DFT (PBEsol) predicts that NbIrCo (P63/mmc, hexagonal) (uniaxial [11-20] strain of +2.4%) has a lowest optical phonon at the zone centre (negative if imaginary) of 89.59 cm⁻¹. MACE-MPA-0 (machine-learned potential) gives Au2Cu2Sn (I4mm, tetragonal) a lowest optical phonon at the zone centre (negative if imaginary) of 44.40 cm⁻¹. DFT (PBEsol) gives ScGaN2 (P3m1, trigonal) (uniaxial [1-100] strain of -3%) a lowest optical phonon at the zone centre (negative if imaginary) of 137.5 cm⁻¹. hybrid DFT (HSE06) predicts that A15 Ta3Au (Pm-3n, cubic) (uniaxial [001] strain of +1%) has a lowest optical phonon at the zone centre (negative if imaginary) of 73.98 cm⁻¹. DFT (PBEsol) gives LuAlWO6 (P312, trigonal) a lowest optical phonon at the zone centre (negative if imaginary) of 121.5 cm⁻¹, a mean electronic relative permittivity of 4.710, a long-wavelength refractive index (mean over directions) of 2.170 and a birefringence (extraordinary less ordinary index) of -0.096. DFT (PBEsol) gives Hg2SnSiP4 (I-4) a lowest optical phonon at the zone centre (negative if imaginary) of 38.70 cm⁻¹ and a lattice thermal conductivity across the c axis at 300 K of 3.129 W/(m K). DFT (r2SCAN) gives K2Li2TiTe4 (C222, orthorhombic) a lowest optical phonon at the zone centre (negative if imaginary) of 26.63 cm⁻¹, a mean electronic relative permittivity of 4.893 and a long-wavelength refractive index (mean over directions) of 2.212. HSEsol predicts that B2 NiMn (Pm-3m) (+1.6% uniaxial strain along [110]) has a lowest optical phonon at the zone centre (negative if imaginary) of 254.0 cm⁻¹. MACE-MPA-0 (machine-learned potential) gives InGa2Al3Sb6 (P3m1, trigonal) (at 1 GPa) a lowest optical phonon at the zone centre (negative if imaginary) of 27.73 cm⁻¹. hybrid DFT (HSE06) predicts that HfNiBi (F-43m) (-3% biaxial strain in the (110) plane) has a lowest optical phonon at the zone centre (negative if imaginary) of 131.7 cm⁻¹. DFT (PBEsol) predicts that LaAuTe2 (Pnnm, orthorhombic) has a lowest optical phonon at the zone centre (negative if imaginary) of -29.22 cm⁻¹. PET-OMat-S (machine-learned potential) predicts that Y2HfN (Immm, orthorhombic) (constrained to the Sc2HfN lattice) has a lowest optical phonon at the zone centre (negative if imaginary) of 126.9 cm⁻¹. DFT (PBEsol) predicts that fluorite-type PtAl2 (Fm-3m) (-1.2% uniaxial strain along [111]) has a lowest optical phonon at the zone centre (negative if imaginary) of 239.1 cm⁻¹. DFT (PBEsol) gives Sr6Ca2N4Se (R3m, rhombohedral) a lowest optical phonon at the zone centre (negative if imaginary) of 56.83 cm⁻¹. DFT (PBEsol) predicts that V5Pt3 (P-4m2, tetragonal) has a lowest optical phonon at the zone centre (negative if imaginary) of 84.64 cm⁻¹. DFT (PBEsol) predicts that RbBaAs (P4/nmm, tetragonal) has a lowest optical phonon at the zone centre (negative if imaginary) of 40.93 cm⁻¹.